Calculated properties

1. Ni7Nb (space group Fm-3m): GGA-PBEsol (remark: doubtful) electronic density of states near the Fermi level (within about 0.2 eV) 1.236 states/eV per atom
2. InZnNi6 (space group P-6m2), no spin: WC electronic density of states near the Fermi level (within about 0.2 eV) 1.632 states/eV per atom